First-principles data

PBE0-D3(BJ)//ωB97X-D3(BJ) run on gaseous Rh(C5Me5)(CO), name: carbonyl(pentamethylcyclopentadienyl)rhodium (remark: not checked against measurements; a ground state's spin is unsure) finished: vertical ionization potential = 6.11 eV, adiabatic ionization energy = 5.90 eV, vertical first electron affinity = 0.85 eV, EA_ad = 1.24 eV
DFT-r2SCAN run on Al-decorated Σ7(321)/[-111] STGB in fcc-Cu, replacing Cu, 4.18 solute atoms per nm² finished: minimum Al-Cu distance = 2.49 Å, Bader charge on the aluminum solute = 1.52 e, normal expansion relative to the clean grain boundary = 0.06 Å